[HSE06@PBE] WMoTe4 (P-6m2), at 1 GPa: calculated smallest direct gap = 1.471 eV
[GW (G₀W₀@PBEsol)] YInF6 (yttrium indium fluoride) (P4/mmm, no. 123): calculated smallest direct gap = 8.815 eV
[GW (G₀W₀@PBE)] TiPtSi (titanium platinum silicide) (F-43m, no. 216): calculated smallest direct gap = 2.322 eV
[HSE06@PBE] ordered Mg0.5Zn0.5SnO3 (Pm, no. 6), +1% uniaxial strain along [010]: calculated smallest direct gap = 2.100 eV
[HSE06@PBE] CaSe2 (calcium selenide) (I4/mmm, no. 139): calculated smallest direct gap = 1.097 eV
[HSE03] Ge2Sb2Se5 (Cm, no. 8) (remark: doubtful: the gap is so narrow that the bands may be crossed or inverted): calculated smallest direct gap = 0.341 eV
[HSE06@PBE] InGa2BN4 (Cm): calculated smallest direct gap = 2.304 eV
[PBEsol] TiSiN2O (Cc, no. 9), -1.2% biaxial strain in the (010) plane: calculated smallest direct gap = 2.566 eV